Calculated properties

When diffusion of Al within the plane of the Σ3 (112)/[1$\bar{1}$0] symmetric tilt GB of FCC Rh is calculated with PBEsol (remark: the same calculation in r2SCAN missed its lab check), the E(substitutional Al) − E(most stable Al state there) is 0.00 eV, the relative stability of the Al_Rh–V_Rh pair (energy above the most stable Al state there) is 1.67 eV and the ΔE$_{int}$ for Al (interstitial or interstitialcy, relative to the most stable Al state there) is 1.75 eV.